First-principles data

Formula & Symmetry & Theory & Remark & Result \\
\hline
MnFe$_{2}$ & #12 & MACE-MPA-0 (machine-learned potential) & - & G$_{VRH}$ 89.74 GPa; Hill-averaged Young's modulus 218.2 GPa; Poisson's ratio ν$_{H}$ in the Hill approximation 0.216; longitudinal wave velocity of the polycrystalline aggregate 5.349 km/s; polycrystalline shear wave velocity 3.221 km/s; θ$_{D}$ from elastic constants 481.8 K \\
Zr$_{2}$HfNb$_{2}$N$_{5}$ & #160 & PET-OMAD-S (machine-learned potential) & - & G$_{VRH}$ 139.6 GPa; Hill-averaged Young's modulus 354.8 GPa; C$_{11}$ 427.8 GPa; C$_{12}$ 142.8 GPa; C$_{13}$ 200.2 GPa; C$_{33}$ 381.5 GPa \\
Al2GaInNi4 & Pmmm & PET-OMat-S (machine-learned potential) & - & G$_{VRH}$ 50.18 GPa; Hill-averaged Young's modulus 134.6 GPa \\
wurtzite SiGe & - & MACE-MPA-0 (machine-learned potential) & - & G$_{VRH}$ 46.43 GPa; Hill-averaged Young's modulus 116.0 GPa; relative total energy (Pmna phase taken as zero) 21.99 meV atom⁻¹ \\
PtTi$_{2}$ & #225 & MACE-MPA-0 (machine-learned potential) & - & G$_{VRH}$ 25.40 GPa; Hill-averaged Young's modulus 70.83 GPa; C$_{11}$ 146.2 GPa; C$_{12}$ 94.69 GPa; C$_{44}$ 25.17 GPa \\
pyrite-type NiAs$_{2}$ & - & SevenNet-0 (machine-learned potential) & - & G$_{VRH}$ 23.37 GPa; Hill-averaged Young's modulus 65.60 GPa; C$_{11}$ 144.4 GPa; C$_{12}$ 97.65 GPa; C$_{44}$ 23.36 GPa; Poisson's ratio ν$_{H}$ in the Hill approximation 0.403 \\
AgMnF3 & Pm-3m, #221 & MACE-MPA-0 (machine-learned potential) & not the ground state & G$_{VRH}$ 20.13 GPa; Hill-averaged Young's modulus 55.45 GPa; maximum zone-centre vibrational frequency of the computational cell 510.9 cm⁻¹; Poisson's ratio ν$_{H}$ in the Hill approximation 0.377; longitudinal wave velocity of the polycrystalline aggregate 4.527 km/s; polycrystalline shear wave velocity 2.011 km/s \\
Mg$_{4}$HfSnO$_{8}$ & #10 & MACE-MPA-0 (machine-learned potential) & - & G$_{VRH}$ 79.11 GPa; Hill-averaged Young's modulus 200.4 GPa; Poisson's ratio ν$_{H}$ in the Hill approximation 0.267; longitudinal wave velocity of the polycrystalline aggregate 6.829 km/s; polycrystalline shear wave velocity 3.851 km/s; θ$_{D}$ from elastic constants 563.2 K \\